{"formula": "CuAg3Br2Cl6", "sg": "#8", "xc": "rev-vdW-DF2", "remark": "doubtful: the cells may be in different spin or electronic states, so their differences needn't come from the stated change", "alloy formation enthalpy from the Pm parent compounds Ag2BrCl3 and Cu2BrCl3 [meV atom⁻¹]": -1.113}